Simulation summary

crystal	system	theory	remark	neodymium dissolution energy (hexagonal Nd2O3 in, monoclinic HfO2 out) [eV per Nd]	magnitude of the doping-induced change in the vacuum-level step [eV]
substrate-free Hf0.5Zr0.5O2 film 6 cation layers thick, cut parallel to the (101) plane of the tetragonal P42/nmc crystal	3.6 × 3.6 × 5.2 Å indexing cell, Hf and Zr planes alternating, bare, 2 Hf replaced by Nd with 1 O vacancy per 45 Å², dopants in the central layers	r²SCAN+rVV10	not checked against measurements; includes the doped film's leaving its phase	-0.470	0.42